Simulation summary

r2SCAN run on Ca3AlN3 (P4/mmm) finished: ΔHf = -0.9 eV per atom
r2SCAN+rVV10 run on Ge2Se5 (I4/mcm) finished: ΔHf = -0.1 eV per atom
r2SCAN run on TiInC (P4/mmm) finished: ΔHf = -0.1 eV per atom
r2SCAN run on Ba2CuO2(BO3) (P2/m) finished: ΔHf = -2.4 eV per atom